According to hybrid DFT (HSE06), Mg₂ZnSn₅O₈ (magnesium zinc tin oxide) [Pmm2] (remark: doubtful: it includes the strain energy of another functional's geometry) has an energy of mixing ΔE_mix (reference states: Mg₃Sn₅O₈ and Zn₃Sn₅O₈, both in space group P4mm) of 1.890 meV per atom.
At the DFT (r2SCAN) level, MgZn₂Sn₅O₈ (magnesium zinc tin oxide) [Pmm2] (remark: doubtful: it includes the strain energy of another functional's geometry) shows an energy of mixing ΔE_mix (reference states: Mg₃Sn₅O₈ and Zn₃Sn₅O₈, both in space group P4mm) of -0.619 meV per atom.